Simulation summary

## MgO (Fm-3m), Ga on Mg's site, charge 0, spin 1/2, about Oh symmetry, nucleus: Mg with 6 O at 2.10 Å, 5.95 Å from the atom with the most spin, mean of 12 alike
HSE06 results
remark: this charge is never the stable one
²⁵Mg quadrupolar coupling constant CQ: -0.16 MHz
∫(ρ↑ − ρ↓) dV over the atom's Voronoi cell: 0.001 electrons